DFT-r2SCAN predicts that a vacancy of Hf next to a vacancy of O in monoclinic HfO2 (P21/c) (on the O site with 3 Hf neighbours at a mean 2.08 Å, net spin 2 μB at charge +2 and 1 μB at charge +1) (remark: one charge would lose its carrier to a band; this method missed its lab check) has a (+2/+1) level relative to the valence band maximum of -0.01 eV and a (+2/+1) level's depth below the conduction band minimum of 4.59 eV.